Q: What does HSE06 ΔSCF on r2SCAN+rVV10 geometries give for a C atom (bonded to H and 2 C; one of 3 alike) of intact adsorbed pyridine on fluorine-passivated Si(100)-2×1 surface with a single F on every dimer atom (coverage 0.85 per nm²) (remark: at best metastable, as a reacted form is lower; less sure, as electrons probably drifted into a level that the hole pulls down)?
A: The C 1s XPS peak position on a binding-energy scale zeroed at the adsorbate-free surface's vacuum level and calibrated with one measured line is 291.84 eV.

Q: What does PBEsol ΔSCF on r2SCAN+rVV10 geometries give for a C atom (bonded to 2 H and 2 C; 4.1 Å above the adsorbate-free surface's top heavy atom) of intact adsorbed Ru(EtCp)2 on Ir(111)-(2×2) with 0.25 ML of O in fcc sites (coverage 0.98 per nm²) (remark: its lab check passed, but had no case like this; partly dissociated, with a bond stretched by over 18%; the hole is probably overscreened in this small cell; a charge-transfer final state, so the main line may lie higher)?
A: The C 1s binding energy (referenced to the Fermi level, calibrated to one measured line) is 285.83 eV.

Q: What does PBEsol ΔSCF on r2SCAN+rVV10 geometries give for a C atom (in C2H5; bonded to 3 H and C) of reacted ZnEt2 (split into C2H5Zn (on Ni and Si) and C2H5 (on Si)) on clean (010)-oriented NiSi surface (Pnma convention, b shorter than a and c) (coverage 0.44 per nm²) (remark: its lab check passed, but had no case like this; the thin slab distorts; the surface is metastable, as it has a lower form; other products may be lower)?
A: The C 1s binding energy (referenced to the Fermi level, calibrated to one measured line) is 284.28 eV.

Q: What does RPBE ΔSCF on r2SCAN+rVV10 geometries give for a C atom (bonded to 3 H and N; one of 3 alike) of intact adsorbed NMe3 on Ru(0001)-(2×2) with 0.25 ML of O in hcp sites (coverage 0.99 per nm²) (remark: its lab check passed, but had no case like this)?
A: The C 1s binding energy (referenced to the Fermi level, calibrated to one measured line) is 285.33 eV.